crystal & space group & system & theory & result \\
\hline
AgTi$_2$ & No. 139 & +3% uniaxial strain along [110] & PET-OMat-S (machine-learned potential) & total energy per atom referenced to zero strain 3.106 meV/atom; longitudinal stress in uniaxial tension (+) or compression (−) 1.705 GPa \\
TaO$_2$F & No. 123 & -1.2% uniaxial strain along [001] & PET-MAD-S 1.6 (machine-learned potential) & total energy per atom referenced to zero strain 2.393 meV/atom; longitudinal stress in uniaxial tension (+) or compression (−) -4.284 GPa \\
Hf3SnO8 & Amm2 & +3.6% biaxial strain in the (001) plane, other dimensions held & LDA & total energy per atom referenced to zero strain 50.02 meV/atom; average in-plane stress (σ$_{xx}$ + σ$_{yy}$)/2 (tensile > 0) 19.65 GPa \\
NiPtGe & No. 6 & +0.8% biaxial strain in the (010) plane & PET-OMat-S (machine-learned potential) & total energy per atom referenced to zero strain 0.605 meV/atom; average in-plane stress (σ$_{xx}$ + σ$_{yy}$)/2 (tensile > 0) 0.714 GPa \\
Sn$_2$ZnMgO$_6$ & No. 146 & +3.6% biaxial strain in the (0001) plane, other dimensions held & PBE+D3 & total energy per atom referenced to zero strain 34.79 meV/atom; average in-plane stress (σ$_{xx}$ + σ$_{yy}$)/2 (tensile > 0) 12.15 GPa \\
Tl2ClI & - & sheet, +3% biaxial strain in its plane & PBE & total energy per atom referenced to zero strain 7.031 meV/atom; mean in-plane stress (σ$_{xx}$ + σ$_{yy}$)/2 (negative in compression) 0.603 N/m \\
HfTi2VO8 & P2 & +2% uniaxial strain along [010] & PET-OMat-S (machine-learned potential) & total energy per atom referenced to zero strain 2.185 meV/atom; longitudinal stress in uniaxial tension (+) or compression (−) 2.896 GPa \\
Al4As3Sb & R3m & +2% biaxial strain in the (0001) plane & GFN1-xTB (tight binding) & total energy per atom referenced to zero strain 6.525 meV/atom; average in-plane stress (σ$_{xx}$ + σ$_{yy}$)/2 (tensile > 0) 2.241 GPa \\
Ni$_2$Pt$_5$CoFe$_2$ & No. 99 & -0.5% biaxial strain in the (100) plane & PET-OMat-S (machine-learned potential) & total energy per atom referenced to zero strain 0.759 meV/atom; average in-plane stress (σ$_{xx}$ + σ$_{yy}$)/2 (tensile > 0) -1.808 GPa \\
In2SeS & - & sheet, +2.4% biaxial strain in its plane & LDA & total energy per atom referenced to zero strain 8.437 meV/atom; mean in-plane stress (σ$_{xx}$ + σ$_{yy}$)/2 (negative in compression) 1.740 N/m \\
V$_3$Ga$_3$N$_8$ & No. 174 & +3% uniaxial strain along [0001] & PBEsol & total energy per atom referenced to zero strain 7.773 meV/atom; longitudinal stress in uniaxial tension (+) or compression (−) 6.599 GPa \\
PtTiSi & No. 216 & -2.4% biaxial strain in the (001) plane & r2SCAN & total energy per atom referenced to zero strain 14.35 meV/atom; average in-plane stress (σ$_{xx}$ + σ$_{yy}$)/2 (tensile > 0) -5.626 GPa \\
Ta2AsP & Imm2 & +1.5% uniaxial strain along [100] & PET-MAD-S 1.6 (machine-learned potential) & total energy per atom referenced to zero strain 2.859 meV/atom; longitudinal stress in uniaxial tension (+) or compression (−) 3.709 GPa \\
SnPbGe2 & P-4m2 & -1% uniaxial strain along [001] & PBEsol & total energy per atom referenced to zero strain 0.471 meV/atom; longitudinal stress in uniaxial tension (+) or compression (−) -0.469 GPa \\
SnHfSr$_3$O$_7$ & No. 107 & +1.5% biaxial strain in the (001) plane & MACE-MPA-0 (machine-learned potential) & total energy per atom referenced to zero strain 5.189 meV/atom; average in-plane stress (σ$_{xx}$ + σ$_{yy}$)/2 (tensile > 0) 3.620 GPa \\
TaScMg$_2$ & No. 25 & +2.4% biaxial strain in the (001) plane, other dimensions held & PET-OMat-S (machine-learned potential) & total energy per atom referenced to zero strain 11.30 meV/atom; average in-plane stress (σ$_{xx}$ + σ$_{yy}$)/2 (tensile > 0) 3.395 GPa \\